orthorhombic Zr3Ti3Ta2N2 (Fmmm) was studied in SevenNet-l3i5 (machine-learned potential) (remark: doubtful: the cell and its end members may not have kept one structure), where its energy of mixing from Ti3TaN and Zr3TaN in the Pm-3m structure equals -1.661 meV/atom.
Within HSE, tetragonal Zr5TiTa2N2 (I4/mmm) (remark: doubtful: the cell and its end members may not have kept one structure) is found to have an energy of mixing from Ti3TaN and Zr3TaN in the Pm-3m structure of 17.68 meV/atom.
tetragonal ZrTi2TaN (P4/mmm) was studied in SevenNet-l3i5 (machine-learned potential) (remark: doubtful: the cell and its end members may not have kept one structure), where its energy of mixing from Ti3TaN and Zr3TaN in the Pm-3m structure equals -4.257 meV/atom.